[r²SCAN] cubic cadmium telluride, Sc_Cd, charge +1, atom: Cd with 4 Te at 2.82 to 2.90 Å, 4.7 Å from the defect: Bader charge of Cd (ground state) = 0.60 e, change in the Bader charge of Cd (from the perfect crystal) = 0.00 e